Computed values

With HSE06, we obtain for VPd2F7 (P4_2/mnm, tetragonal) an average altermagnetic spin splitting (HSE06) of 0.025 eV.
Calculations on GeRuO4 (I4_1md, tetragonal) with HSE06 yield an average altermagnetic spin splitting (HSE06) of 0.112 eV.
Calculations on FeNaBr4 (P2_12_12_1, orthorhombic) with a study of an altermagnet's splitting in HSE06 (with r2SCAN+U+rVV10's k-mesh correction) (remark: from a coarse k-mesh) yield an average altermagnetic spin splitting (HSE06) of 0.009 eV.
With HSE06, we obtain for Zr3Fe3Mn2Y4Sr4O24 (Cc, monoclinic) an average altermagnetic spin splitting (HSE06) of 0.136 eV.
With a test of r2SCAN+U+rVV10's magnetic order (no splitting calculated), we obtain for VI3 (P6_3/mcm, hexagonal) (remark: not an altermagnet) an average altermagnetic spin splitting (HSE06) of 0.000 eV.
With a study of an altermagnet's splitting in HSE06 (with r2SCAN's k-mesh correction), we obtain for ramsdellite MnO2 (Pnma, orthorhombic) (remark: from a coarse k-mesh) an average altermagnetic spin splitting (HSE06) of 0.036 eV.
With a test of r2SCAN+rVV10's magnetic order (no splitting calculated), we obtain for SrBi5O9 (P1) (remark: not an altermagnet) an average altermagnetic spin splitting (HSE06) of 0.000 eV.
Calculations on CoBaO2 (P3_121, trigonal) with a test of r2SCAN+U's magnetic order (no splitting calculated) yield an average altermagnetic spin splitting (HSE06) of 0.000 eV.
Calculations on Gd2Si2O7 (Pnma) with a test of r2SCAN's magnetic order (no splitting calculated) (remark: not an altermagnet, but too close in energy to one to be ranked) yield an average altermagnetic spin splitting (HSE06) of 0.000 eV.
With HSE06, we obtain for Rb2PtCr2Te4 (Fmmm) an average altermagnetic spin splitting (HSE06) of 0.054 eV.
Calculations on CuSiO3 (Pnma, orthorhombic) with HSE06 yield an average altermagnetic spin splitting (HSE06) of 0.026 eV.
With a test of r2SCAN+U's magnetic order (no splitting calculated), we obtain for V2NF3 (P4/mmm, tetragonal) (remark: not an altermagnet) an average altermagnetic spin splitting (HSE06) of 0.000 eV.
Calculations on Ni2MgCuO4 (I4/mmm, tetragonal) with a test of r2SCAN+U's magnetic order (no splitting calculated) (remark: not an altermagnet) yield an average altermagnetic spin splitting (HSE06) of 0.000 eV.